Computed values

crystal; space group; method; isochoric specific heat capacity (298 K) [kJ/(kg K)]
NaLa(CO3)2; Pmc21; DFT-r2SCAN; 0.572
La₂PdS₃; C2/c, monoclinic; r²SCAN+rVV10; 0.291
C2AS; P2₁, monoclinic; DFT-r2SCAN; 0.746
Sr2SbH; P4/nmm; r²SCAN+rVV10; 0.270
NaHoSe₂; R3̄m, rhombohedral; r²SCAN+rVV10; 0.278
cadmium indium selenide; I4̄2m, tetragonal; r²SCAN+rVV10; 0.254
BaCrAsO₆; P312, trigonal; r²SCAN+U; 0.453
SbO(AsO₄); P2₁2₁2₁, orthorhombic; DFT-r2SCAN; 0.442
yttrium orthovanadate; I4₁/amd, tetragonal; DFT-r2SCAN; 0.542
AuSiAs; C2, monoclinic; DFT-r2SCAN; 0.224
Na₃Sn₂ClF₆; R3̄c, rhombohedral; DFT-r2SCAN; 0.592
RbNd₂CuS₄; Cmcm, orthorhombic; DFT-r2SCAN; 0.331
BiGa₃(BO₃)₄; R32, rhombohedral; DFT-r2SCAN; 0.480
Ag₂ZnSiO₄; Pc, monoclinic; DFT-r2SCAN; 0.410
Sr₃In₂As₄; Pnnm, orthorhombic; r²SCAN+rVV10; 0.273
dysprosium oxysulfide; P3̄m1, trigonal; DFT-r2SCAN; 0.271